trigonal SrCdSnH2(11-20) slab (No. 156), film 11.9 angstroms in thickness by RPBE -> specific surface energy 0.4 J m⁻²